First-principles data

* lithium calcium antimonide LiCaSb in P4/nmm, #129: DFT-r2SCAN mass per unit volume 3.715 g/cm^3, average nearest-neighbour interatomic distance 2.967 Å, a-axis lattice constant 4.531 Å, cell length c 7.348 Å, avg. NN distance at the Ca site (10 neighbors) 3.364 Å
* Zr-Ru-Ir-In compound ZrRuIrIn in I$\bar{4}$m2, #119: DFT-r2SCAN mass per unit volume 12.28 g/cm^3, average nearest-neighbour interatomic distance 2.799 Å, average bond length from In to its 8 closest atoms 2.799 Å
* Pd-Au-Co-Sn compound PdAuCoSn$_{2}$ in P3m1, #156: DFT-r2SCAN mass per unit volume 11.03 g/cm^3, average nearest-neighbour interatomic distance 2.649 Å, a-axis lattice constant 4.349 Å, cell length c 5.512 Å, avg. NN distance at the Co site (11 neighbors) 2.781 Å
* Mg-Zr-Ir-Cu compound MgZrIrCu in F$\bar{4}$3m, #216: DFT-r2SCAN mass per unit volume 9.469 g/cm^3, average nearest-neighbour interatomic distance 2.765 Å, a-axis lattice constant 6.386 Å, avg. NN distance at the Cu site (8 neighbors) 2.765 Å
* Ga4BiSb3 in P-43m: DFT-r2SCAN mass per unit volume 5.982 g/cm^3, average nearest-neighbour interatomic distance 2.673 Å, a-axis lattice constant 6.187 Å, average bond length from Sb to its 4 closest atoms 2.666 Å, average bond length from Bi to its 4 closest atoms 2.718 Å
* Pb4CdHgS4Se2 in P1: DFT-r2SCAN mass per unit volume 7.251 g/cm^3, average nearest-neighbour interatomic distance 2.660 Å, a-axis lattice constant 6.162 Å, b-axis lattice constant 6.189 Å, cell length c 9.091 Å, average bond length from Cd to its 4 closest atoms 2.626 Å
* Sc$_{2}$O$_{2}$S in C2/c, #15: DFT-PBEsol mass per unit volume 3.754 g/cm^3, average nearest-neighbour interatomic distance 2.182 Å, a-axis lattice constant 8.688 Å, b-axis lattice constant 6.828 Å, cell length c 6.155 Å, β (conventional cell) 131.8 degrees
* MnCoNiIn in F-43m: DFT-r2SCAN mass per unit volume 8.797 g/cm^3, average nearest-neighbour interatomic distance 2.602 Å, a-axis lattice constant 6.009 Å, avg. NN distance at the In site (8 neighbors) 2.602 Å
* HfSnS$_{2}$Te$_{2}$ in P3m1, #156: r2SCAN+D3(BJ) mass per unit volume 6.276 g/cm^3, average nearest-neighbour interatomic distance 2.688 Å, a-axis lattice constant 3.845 Å, cell length c 12.74 Å, avg. NN distance at the Hf site (3 neighbors) 2.543 Å
* In$_{4}$NP$_{2}$As in P$\bar{4}$m2, #115: DFT-r2SCAN mass per unit volume 5.410 g/cm^3, average nearest-neighbour interatomic distance 2.444 Å, a-axis lattice constant 4.068 Å, cell length c 11.32 Å, avg. NN distance at the In site (4 neighbors) 2.485 Å
* tin magnesium sulfide Sn$_{4}$MgS$_{5}$ in R$\bar{3}$m, #166: DFT-r2SCAN mass per unit volume 4.702 g/cm^3, average nearest-neighbour interatomic distance 2.831 Å, a-axis lattice constant 4.021 Å, cell length c 49.89 Å, avg. NN distance at the Sn site (6 neighbors) 2.897 Å
* Cd$_{2}$Hg$_{4}$TeS$_{3}$Se$_{2}$ in P1, #1: DFT-r2SCAN mass per unit volume 6.859 g/cm^3, average nearest-neighbour interatomic distance 2.595 Å, a-axis lattice constant 7.060 Å, b-axis lattice constant 7.469 Å, cell length c 7.469 Å, average bond length from S to its 4 closest atoms 2.575 Å